Computed values

At the DFT (r2SCAN) level, KHClI [Pm] shows a minimum distance from K to its nearest neighbors of 3.296 Å and a distance from potassium to the furthest atom in its first coordination sphere of 3.540 Å.